{"formula": "dissociation of adsorbed SiH3N(C(CH3)(NCH(CH3)2))(CH(CH3)2) into adsorbed iPr-amd and adsorbed SiH3 on the Ni/Si-terminated NiSi(010) surface (axes b < a < c)", "case": "iPr-amd: N,N'-diisopropylacetamidinate", "xc": "rev-vdW-DF2", "remark": "the surface itself rearranges; the barrier may be too low, as DFT didn't follow the whole path", "N-Si distance in the transition state (breaking bond) [Å]": 2.51, "magnitude of the transition state's imaginary frequency (rigid slab) [cm-1]": 109, "net Bader charge on the adsorbate in the transition state [e]": -0.55, "zero-point correction to the forward barrier [eV]": -0.07}